Computed values

- TiTaNiPt [P4mm, no. 99]: r2SCAN (remark: metallic, and in good metals electrons carry most of the heat) ratio of bulk modulus to shear modulus 2.54, longitudinal sound velocity 4.83 km/s, transverse sound velocity 2.46 km/s, average sound velocity 2.75 km/s, θD 332 K, minimum lattice thermal conductivity 0.89 W m-1 K-1
- RbEu(SeO4)2 [C2/m]: r2SCAN magnetization 0.31 T
- La2AgSnSe5 [Cmc2_1, no. 36]: r²SCAN+rVV10 electronic density of states at the Fermi level N(EF) 0.34 per eV per atom
- C3H10N10O [P-1]: r²SCAN+rVV10 E_f -0.06 eV/atom
- YTiMnSi2 [I-4m2, no. 119]: r2SCAN magnetization M 0.34 μ_B/atom
- ordered Mn2Ga0.5Al2.5 [C2/m, no. 12]: r2SCAN d ln M/d ln V 1.17, bulk modulus (K) 90.5 GPa
- RhIrGaAl [F-43m, no. 216]: r2SCAN (remark: metallic, and in good metals electrons carry most of the heat) ratio of bulk modulus to shear modulus 2.71, longitudinal sound velocity 5.37 km/s, transverse sound velocity 2.67 km/s, average sound velocity 3.00 km/s, θD 375 K, minimum lattice thermal conductivity 1.1 W m-1 K-1
- Rb2K4Zn2O5 [C2/m, no. 12]: r2SCAN convex hull distance ΔE_hull 0.0 meV per atom, cohesion energy 3.11 eV/atom, calculated density 3.39 g/cc
- Sr2BiFeO5 [Cmc21]: HSE06 magnitude of the largest Fe magnetic moment within atomic spheres 3.71 μ_B, magnitude of the largest O magnetic moment within atomic spheres 0.23 μ_B
- KAlP [C2/m, no. 12]: r2SCAN conduction-band effective mass 0.53 m0
- CaCu2GeSi [I4mm, no. 107]: r2SCAN atomic volume 16.6 Å^3/atom
- Ta12MoO33 [C2, no. 5]: HSE06 computed Eg^dir 4.11 eV, computed band gap in the presence of spin-orbit coupling 3.72 eV, computed smallest direct gap including spin–orbit coupling (SOC) 4.10 eV
- LaPtZn2Al [Imm2, no. 44]: r2SCAN B0 93 GPa
- Sr2InBi5 [I4/mmm, no. 139]: r²SCAN+rVV10 atomic volume 31.1 Å^3/atom
- ScHf5Ir6 [Immm, no. 71]: r2SCAN interband contribution to ε2 at 3 eV 15, interband contribution to ε2 at 5 eV 14
- Sr3CaBi2O9 [P-1, no. 2]: r2SCAN density of states effective mass for electrons 0.79 m0, Nc at room temperature 1.8e+19 per cm³, energy of the next conduction band above the lowest one 1.27 eV, hole effective mass 3.1 m0, effective hole mass for density of states calculations 6.3 m0, NV (300 K) 4e+20 per cm³